First-principles data

orthorhombic ZnMg3CsPAs2 [Pmm2, no. 25] by r²SCAN -> E_f -0.7 eV/atom
stannite CdCu2GeSe4 by PBEsol -> E_f -0.3 eV/atom
monoclinic Sn3ZnMg2O6 [Cm, no. 8] by revTPSS (remark: doubtful: it includes the strain energy of another functional's geometry) -> E_f -1.7 eV/atom
rhombohedral Li2SiSO6 [R3, no. 146] by mBEEF -> E_f -2.0 eV/atom
La2STeH2 [P-3m1] by HSE06 (remark: doubtful: it includes the strain energy of another functional's geometry) -> E_f -1.6 eV/atom
trigonal ordered SnHgSe0.5Te1.5 [P3m1, no. 156] by vdW-DF-C09 (remark: doubtful: it includes the strain energy of another functional's geometry) -> E_f 0.0 eV/atom
orthorhombic LaTeO [Cmce, no. 64] by r²SCAN+rVV10 (remark: doubtful: it includes the strain energy of another functional's geometry) -> E_f -2.7 eV/atom
tetragonal Al2ZnW [I4/mmm, no. 139] by PET-OMAD-S (machine-learned potential) -> E_f -0.1 eV/atom